Calculated properties

formula; symmetry; system; method; ΔEf [eV atom⁻¹]
Ti2VPt5; Ibam, No. 72; -; r2SCAN; -0.89
In2AlN3; Imm2, No. 44; -; r2SCAN+rVV10; -0.61
CaCu3Ru4O12; Im-3; -; PBEsol; -1.15
YAgSe2; P2_12_12_1, No. 19; -; HSE06; -1.42
Pd7TlGe2; I4/mmm, No. 139; -; r2SCAN; -0.41
Ca2PtRhO6; C2/m; -; r2SCAN; -1.86
La2CuAl; P2_1/m, No. 11; -; r2SCAN; -0.29
TbBr; R-3m; no spin; r2SCAN+D4; -1.39
K3AuGe4; Pmmn, No. 59; -; r2SCAN; -0.32
Zr2CuSb3; P-4m2, No. 115; -; r2SCAN; -0.53
La5PdSe4; I4/m; -; r2SCAN; -1.95
AlMo4S8; F-43m; -; r2SCAN; -1.00
TaMoBC; Cmcm, No. 63; -; r2SCAN; -0.66
Ir3Ag7; Cmmm, No. 65; -; r2SCAN; 0.40
Ti5NbC3; C2/m, No. 12; no spin; r2SCAN; -0.70
Sc2Se3; Fddd; -; r2SCAN; -1.97
NaP5; Pnma, No. 62; -; r2SCAN+rVV10; -0.24
Zr6PtBi2; P-62m, No. 189; -; r2SCAN; -0.61
Ag2SnSe2S; Cmc2_1, No. 36; -; HSE06+D3; -0.27
K2PdS2; Immm, No. 71; -; r2SCAN+rVV10; -1.09
Ag4CdGe2S7; Cc, No. 9; -; r2SCAN+rVV10; -0.37
SrPt6B4; P-3m1, No. 164; -; r2SCAN; -0.49
K3Os2O8; C2/m; -; r2SCAN; -1.47
Sr3Ag2Au3; Cmcm, No. 63; -; r2SCAN+rVV10; -0.58